{"compound": "CuPN₂", "space_group": "I4̄2d", "method": "AFQMC on cohesion (with the RPA's size correction)", "AFQMC cohesive energy [eV/atom]": 4.49, "proportion of the cohesion energy arising from correlation effects [%]": 54}